Relaxed structures from a DFT study of the aqueous cleavage of the Si-Si bond of SiF3-SiH2BH3⁻ (a cluster model of boron-doped silicon) by OH⁻; 3 further explicit waters

They can include metastable forms and fragments. Learned potentials proposed many of the starting structures.

The reactants' complex (1 B, 3 F, 12 H, 4 O and 2 Si atoms, charge -2, singlet), relaxed in B3LYP-D4 in a continuum of water:
22
pbc="F F F"
B -2.593 0.22 -0.515
Si -1.937 -1.665 -0.265
Si -0.094 -1.927 1.145
F -0.228 -1.229 2.597
F 1.315 -1.362 0.588
F 0.276 -3.458 1.527
O 3.731 0.452 0.961
O 1.996 1.799 -0.443
O -0.13 1.862 1.107
O 0.71 0.447 -2.279
H -2.847 0.687 0.596
H -3.608 0.16 -1.211
H -1.733 0.899 -1.077
H -1.44 -2.426 -1.457
H -2.872 -2.625 0.408
H 3.08 1.005 0.407
H 2.282 2.677 -0.733
H 1.226 0.988 -1.593
H -0.851 1.505 0.562
H 0.681 1.863 0.502
H 3.244 -0.366 1.139
H -0.209 0.493 -1.968

The products' complex (1 B, 3 F, 12 H, 4 O and 2 Si atoms, charge -2, singlet), relaxed in B3LYP-D4 in a continuum of water:
22
pbc="F F F"
B -2.359 0.846 1.231
Si -0.678 1.781 1.827
Si 0.943 -1.925 0.086
F 0.907 -3.563 0.252
F 1.507 -2.142 -1.516
F 0.391 -1.777 1.701
O -0.422 -1.173 -0.512
O -0.327 0.943 -2.278
O 2.134 -0.033 -3.202
O 2.356 -1.112 0.439
H -2.637 1.206 0.083
H -2.208 -0.383 1.266
H -3.276 1.144 2.006
H 0.532 1.613 0.951
H -0.161 1.402 3.189
H -0.378 0.193 -1.637
H -0.803 3.279 1.929
H -0.249 1.733 -1.722
H 2.065 -0.83 -2.642
H 1.307 0.447 -2.976
H 2.399 -0.801 1.355
H -1.045 -0.847 0.171

An intermediate (1 B, 3 F, 12 H, 4 O and 2 Si atoms, charge -2, singlet), relaxed in B3LYP-D4 in a continuum of water:
22
pbc="F F F"
B -0.743 -1.019 -1.719
Si -1.337 -1.246 0.21
Si -0.14 0.038 1.77
F -0.467 0.062 3.394
F -1.197 1.42 1.572
F 1.017 -1.283 2.091
O 1.16 1.035 1.331
O 1.053 1.766 -1.367
O 2.263 -2.308 -0.13
O -1.194 3.263 -0.481
H -0.994 0.138 -2.079
H 0.473 -1.222 -1.835
H -1.362 -1.811 -2.439
H -2.787 -0.902 0.424
H -1.261 -2.666 0.706
H 2.016 0.59 1.42
H 0.523 1.024 -1.717
H 1.165 1.535 -0.417
H 1.881 -1.986 0.713
H 1.636 -1.978 -0.801
H -0.413 2.881 -0.936
H -1.293 2.667 0.288
